Simulation summary

When the calcium iridium carbide Ca$_2$IrC$_2$ (P$\bar{3}$m1) is calculated with r²SCAN, the volume per atom is 18 Å^3/atom.
When the rubidium sodium indium oxide Rb$_2$Na$_3$InO$_4$ (Pnnm) is calculated with r²SCAN, the main component V$_{zz}$ of the EFG tensor at In is 3.66 ×10²¹ V/m², the quadrupole asymmetry parameter for indium is 0.98, the size of the In NMR quadrupolar coupling C$_Q$ is 68.2 MHz and the highest pure quadrupole resonance frequency of indium is 10.4 MHz.
When MnPdPtAl (F-43m) is calculated with r²SCAN, the minimum manganese–palladium bond distance d$_{min}$ is 2.67 Å, the minimum manganese–platinum bond distance d$_{min}$ is 2.67 Å and the minimum palladium–aluminum bond distance d$_{min}$ is 2.67 Å.
When pyrochlore Ho$_2$Ti$_2$O$_7$ is calculated with HSE (remark: 4f levels left out), the calculated minimum direct band gap is 4.49 eV.
When the hafnium cobalt silicide HfCoSi (P4/nmm) is calculated with r²SCAN, the electronic density of states N(E$_F$) with SO coupling is 0.70 per eV per atom and the atomisation energy per atom including spin-orbit effects is 5.87 eV atom⁻¹.
We ran r2SCAN+rVV10 on intermetallic Ba$_7$SrPt$_3$ (Cm) and found that its Drude plasma energy ħΩ_p is 1.77 eV, its root-mean-square Fermi velocity is 3.12 ×10⁵ m/s, its ρλ is 54.0 ×10⁻¹⁶ Ω m², its lowest plasma frequency ω$_p$ is 1.59 eV, its maximum Drude plasma frequency is 1.91 eV and its ρλ along the most favorable axis is 48.2 ×10⁻¹⁶ Ω m².
We ran r2SCAN+rVV10 on Cs2NbBr6 (Fm-3m) and found that its m$_e$* is 3.10 m_e.
When C$_6$H$_{14}$O$_2$S$_2$ (P$\bar{1}$) is calculated with r2SCAN+rVV10, the electron effective mass at 4° from [1$\bar{1}$0] is 1.1 m_e, the electron effective mass at 11° from [110] is 5.0 m_e and the effective electron mass at 8° to the ab-plane normal is 13 m_e.
We ran r2SCAN+rVV10 on C$_{14}$H$_{12}$O$_8$S (P$\bar{1}$) and found that its main component V$_{zz}$ of the EFG tensor at S is -23.9 ×10²¹ V/m², its quadrupole asymmetry parameter for sulfur is 0.35, its size of the S NMR quadrupolar coupling C$_Q$ is 40.1 MHz and its highest pure quadrupole resonance frequency of sulfur is 20.5 MHz.
When BeBrCl (Ima2) is calculated with r2SCAN+rVV10, the volume per atom is 24 Å^3/atom.
When Cu4AgAu (F-43m) is calculated with r²SCAN, the ΔE$_f$ is 0.0 eV atom⁻¹.
When CsCuOsBr6 (P312) is calculated with HSE, the calculated minimum direct band gap is 0.74 eV.